First-principles data

wet-etch step in which aqueous OH⁻ breaks the Ge-Sn bond of the GeSn cluster model GeH3-SnH3, 3 additional explicit water molecules, 1 M etchant, direct pathway without adduct formation by r2SCAN-D4/SMD//B3LYP-D4 (remark: this method missed its lab check) → relative Gibbs energy of the pre-reactive complex (25 °C, separated reactants as zero) 30.2 kJ/mol, Gibbs free energy of the first transition state (Ge-O bond formation and Ge-Sn bond cleavage) relative to the separated reactants at 25 °C 67.5 kJ/mol, Gibbs energy with respect to the infinitely separated reactants of the intermediate with the bond cleaved and a new group attached to the centre at 25 °C 50.8 kJ/mol, G(TS2) − G(separated reactants) for H transfer at 25 °C 88.9 kJ/mol, ΔG(separated reactants → product complex) at 25 °C 44.1 kJ/mol
Si-O bond breaking by H2O, with assistance from HF, in the water-solvated Si(OH)2F-OSiH3 cluster model of SiO2, plus 3 explicit H2O, etchant conc. 1 M, proceeding associatively by PBE0-D3(BJ)/SMD//B3LYP-D4 (remark: this method missed its lab check) → relative Gibbs energy of the pre-reactive complex (25 °C, separated reactants as zero) 14.1 kJ/mol, G(TS1) − G(separated reactants) for Si–O bond formation with H transfer at 25 °C 66.7 kJ/mol, ΔG(INT1, adduct) at 25 °C relative to separated reactants 57.8 kJ/mol, ΔG of the second intermediate vs. separated reactants (adduct, 25 °C) 58.0 kJ/mol, free energy of the third transition state (Si-O bond breaking) with respect to the isolated reactants at 25 °C 60.7 kJ/mol, ΔG(separated reactants → product complex) at 25 °C 25.2 kJ/mol
Si–O hydrolysis of SiGe oxide by liquid water (cluster model: Si(OH)3-OGe(OH)3), associative reaction in pure water with 3 more waters included explicitly by ωB97M-V/SMD//B3LYP-D4 (remark: this method missed its lab check) → relative Gibbs energy of the pre-reactive complex (25 °C, separated reactants as zero) 1.6 kJ/mol, ΔG(INT1, adduct) at 25 °C relative to separated reactants 51.1 kJ/mol, Gibbs free energy of TS2 (2 H transfers) relative to the separated reactants at 25 °C 79.6 kJ/mol, ΔG of the second intermediate vs. separated reactants (adduct, 25 °C) 69.8 kJ/mol, Gibbs free energy of the third intermediate (adduct) relative to the separated reactants at 25 °C 59.1 kJ/mol, ΔG(separated reactants → product complex) at 25 °C 13.6 kJ/mol
wet-etch step in which aqueous OH⁻ breaks the Si-Ge bond of the SiGe cluster model SiH2F-GeH3, plus 3 explicit H2O, etchant conc. 1 M, proceeding associatively by LC-ωPBE-D3(BJ)/SMD//B3LYP-D4 (remark: this method missed its lab check) → relative Gibbs energy of the pre-reactive complex (25 °C, separated reactants as zero) 36.4 kJ/mol, ΔG(INT1, adduct) at 25 °C relative to separated reactants -18.1 kJ/mol, ΔG_TS2 relative to the free reactants (Si-Ge breaking, T = 25 °C) 4.4 kJ/mol, Gibbs energy of the 2nd intermediate with respect to the infinitely separated reactants at 25 °C (bond ruptured, new group attached to the centre) -6.6 kJ/mol, free energy of the H-transfer transition state TS3 relative to the isolated reactants at 25 °C -8.6 kJ/mol, ΔG(separated reactants → product complex) at 25 °C -95.0 kJ/mol